DFT results

formula & space group & case & method & remark & result \\
\hline
phosphenic fluoride (PO$_{2}$F) & P2$_{1}$2$_{1}$2$_{1}$, orthorhombic & free carriers (electrons) & r2SCAN + SOC & - & S (900 K, doping 1e+18 cm⁻³) -569 μV K⁻¹; S (900 K, doping 1e+19 cm⁻³) -372 μV K⁻¹; S (900 K, doping 1e+20 cm⁻³) -185 μV K⁻¹ \\
Pd2AuF6 & C2/m & - & HSE & - & high-frequency dielectric constant 3.46; refractive index 1.86; double refraction 0.382; sub-bandgap reflectance 0.090; electronic contribution to the polarizability 14.8 Å³ per formula unit \\
Ba$_{4}$GeI$_{4}$ & C2/m, monoclinic & evaluated at temperature T = 300 K & r2SCAN+rVV10 & - & median mean free path Λ of thermal energy carriers 19 nm; median velocity of the phonons responsible for heat conduction 1.3 km s⁻¹; κ-weighted median phonon relaxation time 13 ps \\
Rb2CuCl3 & Pnma & - & r2SCAN+rVV10 and r2SCAN & - & dimensionless Fröhlich coupling strength for electrons 2.66; conduction-band polaron binding energy 61 meV; electron polaron mass 0.72 m_e; valence-band Fröhlich constant 14.5; mean polar LO phonon energy 22 meV \\
Sr3LaTa3O12 & R3m & holes & r2SCAN + SOC & - & S (300 K, doping 1e+18 cm⁻³) 710 μV K⁻¹; S (300 K, doping 1e+19 cm⁻³) 512 μV K⁻¹; S (300 K, doping 1e+20 cm⁻³) 319 μV K⁻¹; S (300 K, doping 1e+21 cm⁻³) 150 μV K⁻¹ \\
SrBa$_{3}$Si$_{2}$ & Pmc2$_{1}$, orthorhombic & - & r²SCAN & - & high-frequency dielectric constant 15.2; ionic dielectric constant 14.9; refractive index 3.90; double refraction 0.141; sub-bandgap reflectance 0.350; electronic contribution to the polarizability 44.3 Å³ per formula unit \\
Ga$_{7}$Te$_{10}$ & R32, rhombohedral & - & r2SCAN+rVV10 & - & lattice vibrational free energy at 50 K 22 meV/atom; lattice vibrational free energy at 100 K 15 meV/atom; lattice vibrational free energy at 200 K -11 meV/atom; lattice vibrational free energy at 298 K -50 meV/atom; lattice vibrational free energy at 600 K -211 meV/atom; lattice vibrational free energy at 1000 K -484 meV/atom \\
PtSrO$_{3}$ & Cmcm, orthorhombic & - & r²SCAN & - & highest lattice vibrational frequency 651 cm⁻¹; maximum longitudinal phonon frequency at the Gamma point 651 cm⁻¹; mean vibrational frequency 346 cm⁻¹; Θ$_{D}$ from the first moment of the phonon DOS 663 K; largest gap in the vibrational density of states (VDOS) 20 cm⁻¹; ZPE 64.3 meV/atom \\
Pt$_{3}$Li$_{4}$Si & R32, rhombohedral & free carriers (electrons) & HSE06 + SOC & - & S (600 K, doping 1e+18 cm⁻³) 3 μV K⁻¹; S (600 K, doping 1e+19 cm⁻³) 3 μV K⁻¹; S (600 K, doping 1e+20 cm⁻³) 3 μV K⁻¹; S (600 K, doping 1e+21 cm⁻³) 3 μV K⁻¹ \\
ZnAlPSe & R3m & - & r²SCAN & - & mean polar LO phonon energy 42 meV \\
Rb2Hg2PdBr8 & C2/m & - & r2SCAN + SOC & The undoped crystal's own electrons and holes change the coefficient by 10 μV/K or more up to 10¹⁸ per cm³ at 900 K, and the second set's often at heavier doping and lower temperature too. Those values hang on the gap, and on giving electrons and holes the same relaxation time. r2SCAN usually makes a gap too narrow. HSE06 gives these bands a gap of 2.71 eV; The holes are so heavy that they may hop rather than move in bands, which the calculation assumes & electrical conductivity per relaxation time σ/τ of the undoped material at 900 K 0.00084 ×10¹⁸ per Ω m s \\
Ru$_{2}$CaP$_{2}$ & I4/mmm, tetragonal & - & r²SCAN & - & rms displacement of Ca along c at 298 K 0.078 Å; u$_{rms}$,⊥c(Ca, 298 K) 0.093 Å; rms displacement of Ru along c at 298 K 0.084 Å; u$_{rms}$,⊥c(Ru, 298 K) 0.052 Å; rms displacement of P along c at 298 K 0.087 Å; u$_{rms}$,⊥c(P, 298 K) 0.063 Å \\